Computed values

harmonic transition-state theory on optB88-vdW//rev-vdW-DF2 run on (CH3)2NNH2(ads) → CH3N(CH2)NH2(ads) + H(ads) on Ru(0001) with 1.3 nm⁻² of preadsorbed 1,5-cyclooctadiene, 1.59 nm² cell, cod: 1,5-cyclooctadiene (remark: the same calculation in rev-vdW-DF2 missed its lab check on clean surfaces' barriers; any barrier to entering the layer is left out; may be too fast, as any rise to the separated fragments isn't counted) finished: log10 of the reaction probability per collision from the gas (300 °C, if the layer doesn't block it) = 0.0
harmonic transition-state theory on RPBE//rev-vdW-DF2 run on reaction Ir(C2H4)2(Cp)* → Ir(C2H4)2* + (Cp)* on Ir(111) precovered with 5.6 NH per nm², supercell area of 1.61 nm² (remark: counts from the reactant's rearranged layer; the search may have missed a lower arrangement of the layer; a lower path, on which other bonds change too, may exist; the saddle is mainly another motion than the bond's breaking; may be too fast, as any rise to the separated fragments isn't counted) finished: log10 of the reaction probability per collision from the gas (300 °C, if the layer doesn't block it) = -28.9
harmonic transition-state theory on rev-vdW-DF2 run on Al(CH3)3* → Al(CH3)2* + CH3* on Rh(211) with 7.5 CH3/nm² preadsorbed, supercell area of 1.07 nm² (remark: this method missed its lab check on clean surfaces' barriers; the layer rearranges into a higher form than its reference, and a lower one may exist; may be too fast, as any rise to the separated fragments isn't counted) finished: log10 of the reaction probability per collision from the gas (300 °C, if the layer doesn't block it) = -12.4